Simulation summary

Task: estimate the DFT-HSE06 result for PbHgSe2 (P3m1).
Answer: calculated band gap 1.1 eV

Task: estimate the DFT-HSE06 result for Cu2CdSiSe4 (I-42m).
Answer: calculated band gap 1.5 eV

Task: estimate the DD-RSH-CAM result for Hf2TeSeH2Br2 (Pm).
Answer: calculated band gap 2.4 eV

Task: estimate the TPSS result for V2C (P-3m1) (on the lattice of Ta2C).
Answer: calculated band gap 0.0 eV
In the lab, unstrained VC0.5 (alloy, orthorhombic, Pbcn) shows a band gap of 0 eV (a metal, no gap).

Task: estimate the rev-vdW-DF2 result for Hf3TiSe5Te3 (P3m1).
Answer: calculated band gap 0.0 eV

Q: What does DFT-r2SCAN give for Cr2Mn3Al (P4/mmm) (ε_biax = +1.5% in the (100) plane)?
A: The calculated band gap is 0.0 eV.

Task: estimate the DFT-HSE06 result for Fe3CoPtNi7 (Pmmm) (ε_biax = +1% in the (001) plane).
Answer: calculated band gap 0.0 eV

Q: What does revPBE0 give for PbLaAgS2Se (Cmcm)?
A: The calculated band gap is 2.9 eV.

Task: estimate the DFT (LDA) result for CoPt5 (C2/m) (under 16 GPa pressure).
Answer: calculated band gap 0.0 eV

Task: estimate the PBE0 result for bromoform (CHBr3) (P63).
Answer: calculated band gap 6.0 eV

Task: estimate the DFT-r2SCAN result for BiAsS (Pnma).
Answer: calculated band gap 0.0 eV

Q: What does DFT-PBEsol give for VSnS3Se (Ima2)?
A: The calculated band gap is 0.0 eV.